amorphous ternary oxide containing indium and gallium in a mole ratio of 2 to 1, In atom (bonded to 4 O; to 5 O without the defect; 2.52 Å from the defect) at an O vacancy (charge +2; the missing O was bonded to 3 In and 1 Ga; nearest metals In at 2.3 Å, Ga at 2.4 Å, In at 2.5 Å, In at 3.2 Å and Ga at 3.5 Å) / r2SCAN (remark: such values missed their lab check, which had only other elements; a learned potential made the glass) / ¹¹⁵In quadrupole coupling C_Q (eQV_zz/h) -186 MHz / quadrupole asymmetry parameter η 0.78
a-InGaZnO (In:Ga:Zn = 3:1:1), In atom (bonded to 6 O at 2.07 to 2.33 Å), melt-quench model no. 5, without defects / r2SCAN with semicore states (remark: such values missed their lab check, which had only other elements; a learned potential made the glass) / ¹¹⁵In quadrupole coupling C_Q (eQV_zz/h) -281 MHz
amorphous ternary oxide containing indium and zinc in a mole ratio of 2 to 1, In atom (bonded to 5 O; to 6 O without the defect; 2.61 Å from the defect) at an O vacancy holding one H (charge +1; as H on metal; the missing O was bonded to 4 In; nearest metals In at 1.9 Å, In at 2.1 Å, In at 2.4 Å, In at 2.6 Å and In at 3.3 Å) / HSE06 on r2SCAN geometries (remark: such values missed their lab check, which had only other elements; a learned potential made the glass; the sign means little, as η is near 1) / ¹¹⁵In quadrupole coupling C_Q (eQV_zz/h) -211 MHz
a-InGaZnO (In:Ga:Zn = 1:4:1), In atom (bonded to 6 O; 2.52 Å from the defect) at interstitial H (charge +1; as a hydroxyl; nearest metals Ga at 2.3 Å, In at 2.5 Å, In at 2.5 Å, Ga at 2.6 Å and Ga at 2.8 Å) / r2SCAN (remark: such values missed their lab check, which had only other elements; a learned potential made the glass) / ¹¹⁵In quadrupole coupling C_Q (eQV_zz/h) -127 MHz / quadrupole asymmetry parameter η 0.66